First-principles data

At the DFT-HSE06 level, the (010) surface of Zn5SSe2Te2 (Cm) (4.1 Å film) shows a conduction band minimum below the vacuum level of 2.8 eV.
At the DFT (LDA) level, the (010) surface of Pb3Sn2SeTe4 (Imm2) (12.6 Å film) shows a calculated E_gap of 0.7 eV.
According to DFT-PBEsol, a (010) slab of V3Cr (Immm, No. 71) (8.3 Å film) has a γ_surf of 2.9 J m⁻².
At the rVV10 level, HfTaSe3Te (P3m1, No. 156) shows a D(E) averaged from about 0.4 eV below to about 0.4 eV above E_F of 0.390 states/eV per atom.
According to DFT-HSE06, a (11-20) slab of BaHfAs2 (P63/mmc, No. 194) (4.0 Å film) (remark: doubtful: it includes the strain energy of another functional's geometry) has a γ_surf of 0.5 J m⁻².
According to PET-OMat-S (machine-learned potential), BiSbP2Te6 (Cm, No. 8) (remark: doubtful: it includes the strain energy of another functional's geometry) has an E_form of 0.0 eV per atom.
At the DFT-r2SCAN level, a (010) slab of SrW2O6 (C2/m, No. 12) (17.6 Å film) shows a γ_surf of 1.0 J m⁻².
According to DFT-PBEsol, a (100) slab of CaAl2Te4 (P4/nbm, No. 125) (12.0 Å film) has an E_vac − E_VBM of 5.6 eV.
At the PET-MAD-S 1.6+D3(BJ) (machine-learned potential) level, ordered W0.5Mo0.5S1.5Te0.5 (Cm, No. 8) (remark: without LO-TO splitting) shows a highest-frequency Γ mode without LO–TO splitting of 410 cm-1.
At the vdW-DF-cx level, neutral In_i in LaAgIn5 (P4/mmm, No. 123) (28-atom cell) shows a D(E) averaged from about 0.4 eV below to about 0.4 eV above E_F of 0.446 states/eV per atom.
According to HISS, FeGeOS (P212121) has a largest atomic spin magnetic moment of 2.023 μ_B.
At the DFT-PBEsol level, a (11-20) slab of Ti2GeN (R-3m, No. 166) (6.0 Å film) shows a work function φ of 3.6 eV.
According to DFT-PBEsol, Cd_Ag in MgAg2SnS4 (P-42m, No. 111) (1 in 8) has an energy of substitution of -0.4 eV.
At the DFT-r2SCAN level, Ti3NiAl6 (Amm2, No. 38) shows an E_form of -0.3 eV per atom.
At the PET-MAD-S 1.6 (machine-learned potential) level, a (110) slab of LiNi2Si (Fm-3m, No. 225) (9.7 Å film) shows a γ_surf of 1.4 J m⁻².
At the MS1 level, Zr2Ru3NiGe3 (Amm2, No. 38) shows a V/N of 15 A^3/atom.
At the DFT-r2SCAN level, neutral H_i in BaV2F6 (P-31m, No. 162) (27-atom cell) (remark: not the ground state) shows a total magnetization of the cell of 17 μ_B and a largest atomic spin magnetic moment of 2.329 μ_B.
At the DFT-PBEsol level, neutral Ag_Ru in RuAgSn4 (Fmmm, No. 69) (24-atom cell, from the pure elements) shows a formation enthalpy of 1.1 eV.
According to DFT-r2SCAN, N_O (site 1 of 3) in SrRuP2O8 (C2/m, No. 12) (12.5% N) has a unit-cell edge length a of 7.934 Å, a b of 5.230 Å, a cell parameter along the c axis of 7.509 Å, an avg. dopant–NN distance of 1.675 Å and a change in cell volume per atom of 0.925 %.
According to PET-OMat-S (machine-learned potential), FePt2Au (R-3m, No. 166) has a bulk modulus of 176 GPa.
According to DFT-r2SCAN, Bi_Sn in Au3In3Sn (R-3, No. 148) (1 in 4) has a D(E) averaged from about 0.4 eV below to about 0.4 eV above E_F of 0.378 states/eV per atom.
At the AM05 level, neutral Sb_P (site 1 of 5) in ordered InP0.625Sb0.375 (Cm, No. 8) (32-atom cell, from the pure elements) (remark: doubtful: it includes the strain energy of another functional's geometry) shows a formation enthalpy of 0.4 eV.
At the DFT-r2SCAN level, Bi_Te in ordered Cd0.25Hg0.75Se0.25Te0.75 (R3m, No. 160) (1 in 12) shows a unit-cell edge length a of 9.149 Å, a cell parameter along the c axis of 11.24 Å, a ⟨d_NN⟩ (dopant site, 4-fold coordination) of 2.818 Å and a change in cell volume per atom of 0.262 %.
At the DFT-r2SCAN level, Li_Mg (14-fold site) in BaMg6Sn2 (P4/mmm, No. 123) (1 in 24) shows a D(E) averaged from about 0.4 eV below to about 0.4 eV above E_F of 0.294 states/eV per atom.